Simulation summary

Within PET-MAD-S 1.6+D3(BJ) (machine-learned potential), MgHg4S5 (I-4) is found to have a volume of 25.0 Å³/atom.
SrTiO3 (P4mm) was studied in DFT-PBEsol, where its lattice constant a equals 3.894 Å, its lattice constant c equals 3.905 Å, its density equals 5.146 g/cm³, its mean distance to the nearest neighbour equals 2.080 Å, its shortest distance from Ti to its first shell of neighbours equals 1.894 Å and its longest distance from Ti to its first shell of neighbours equals 2.011 Å. Experimentally, SrTiO3 (isometric, Pm-3m) has a density of 5.13 g/cm³ (single crystal).
Within DFT-HSE06, Pb3Zr2HfO9 (Pm) is found to have a calculated band gap of 3.68 eV.
Within DFT-PBEsol, TiVO4 (I-4m2) (under 12 GPa) is found to have a volume of 10.1 Å³/atom.
Cd5S4Se (R3m) (under 6 GPa) was studied in Stillinger-Weber (force field), where its volume equals 23.2 Å³/atom.
Within DFT (LDA), a freestanding sheet of HfZrN2Br2 is found to have an electron affinity of 4.63 eV.
Within DFT-PBE, a sheet of BiCl3 is found to have an electron affinity of 4.44 eV.
Within DFT-r2SCAN, a freestanding sheet of GeBi2Te4 (isotropic in-plane strain of +2%) (remark: doubtful) is found to have an ionization energy of 4.88 eV.
Hf2ZrSe6 (P-3m1) (ε_biax = +1.6% in the (0001) plane) was studied in PBE+D3(BJ) (remark: without LO-TO splitting), where its highest zone-center phonon frequency equals 252 cm-1.
Within DFT-PBE, HfSi3O8 (C2) (+1.6% uniaxial strain along [001]) is found to have a volume of 18.6 Å³/atom.
Within DFT-PBE, zinc-blende CdS (F-43m) (-1.5% (001) biaxial strain, out-of-plane dimension fixed) is found to have an energy relative to the unstrained cell of 5.111 meV/atom and a mean in-plane stress, positive in tension of -1.833 GPa.
Within DFT-PBE, SnAg2Cd (Fm-3m) (at 12 GPa) (remark: doubtful) is found to have a mean Fermi velocity of 10.31 10⁵ m/s.